{"formula": "cyclo[CH(SiI)CHCHCHCH]_ads → cyclo[CH(Si)CHCHCHCH]_ads + I_ads at the Ni/Si-terminated NiSi(111) surface", "xc": "RPBE//rev-vdW-DF2", "remark": "the surface itself rearranges", "energy barrier for the surface reaction from the adsorbed initial state [eV]": 0.31}
{"formula": "decomposition of surface-bound CH2OH to surface-bound CH2 and OH on silicon-terminated Mo3Si(110)", "xc": "rev-vdW-DF2", "remark": "this method missed its lab check", "energy barrier for the surface reaction from the adsorbed initial state [eV]": 0.50}
{"formula": "dissociation step *CHNH2 → *NH2 + *CH on the Al-terminated (001) facet of theta-phase CuAl2", "xc": "rev-vdW-DF2", "remark": "this method missed its lab check", "energy barrier for the surface reaction from the adsorbed initial state [eV]": 1.05}
{"formula": "decomposition of surface-bound SiBrCH3 to surface-bound CH3 and SiBr on silicon-terminated C54-TiSi2(111)", "xc": "rev-vdW-DF2", "remark": "this method missed its lab check", "energy barrier for the surface reaction from the adsorbed initial state [eV]": 1.35}